Calculated properties

Crystal, Symmetry, System, Method, Remark, Isotropic ²⁷Al hyperfine coupling a [MHz], Axial ²⁷Al hyperfine coupling b (A∥ = a + 2b) [MHz]
wurtzite AlN, P63mc, "S on N's site next to a vacancy of N, charge -1, spin 1/2, about C1 symmetry, nucleus: Al with 2 N at 1.97 to 2.00 Å, 1 S at 2.33 Å and 1 Al at 2.45 Å, 2.81 Å from the atom with the most spin", PBEsol on HSE06 geometries, the isotropic part lacks core polarization, 0.51, 11.2